First-principles data

crystal & space group & method & result \\
\hline
Pb2CdBr6 & P-31m, trigonal & r2SCAN+rVV10 & shear modulus 7 GPa; Young's modulus 19 GPa \\
Ba(SCN)2 & C2/c, monoclinic & r2SCAN+rVV10 & bulk modulus 21 GPa \\